compound	case	theory	remark	initial-state O 1s binding-energy shift (relative to its element's mean in the defect-free film) [eV]	initial-state O 1s binding-energy shift (relative to the same atom without the defect) [eV]
amorphous InGaZnO4 (a-InGaZnO4)	O atom (bonded to 1 In, 1 Ga and 1 Zn; 3.94 Å from the defect) at interstitial H (charge +1; as a hydroxyl; nearest metals Ga at 2.4 Å, Ga at 2.5 Å, In at 2.5 Å, In at 2.6 Å and Zn at 3.3 Å)	r2SCAN meta-GGA	not checked against measurements; a learned potential made the glass; without the cell's charged background, about 0.2 eV higher per unit of positive charge; with the core hole its sign may differ	-0.01	0.21